Computed values

DFT-r2SCAN gives trigonal ZnCa3Ge5O14 (space group P321, #150) an rms displacement of Ca along c at 298 K of 0.084 Å, a Ca RMS displacement ⊥ c at 298 K of 0.101 Å, an rms displacement of Zn along c at 298 K of 0.074 Å, a Zn RMS displacement ⊥ c at 298 K of 0.095 Å, an rms displacement of Ge along c at 298 K of 0.075 Å and a Ge RMS displacement ⊥ c at 298 K of 0.082 Å. r²SCAN+rVV10 predicts that monoclinic CuBaS3 (space group P21, #4) has a root-mean-square displacement of sulfur atoms along a at 298 K of 0.113 Å, a u_rms(S) along b at 298 K of 0.127 Å and an rms displacement of S along c at 298 K of 0.123 Å. r²SCAN+rVV10 predicts that monoclinic AuCsCl4 (space group C2/c, #15) has a root-mean-square displacement of cesium atoms along a at 298 K of 0.234 Å, a u_rms(Cs) along b at 298 K of 0.179 Å, an rms displacement of Cs along c at 298 K of 0.201 Å, a root-mean-square displacement of gold atoms along a at 298 K of 0.181 Å, a u_rms(Au) along b at 298 K of 0.155 Å and an rms displacement of Au along c at 298 K of 0.157 Å. r²SCAN+rVV10 predicts that triclinic Sc2Te5O13 (space group P-1, #2) has a root-mean-square displacement of oxygen atoms along a at 298 K of 0.105 Å, a u_rms(O) along b at 298 K of 0.102 Å and an rms displacement of O along c at 298 K of 0.101 Å.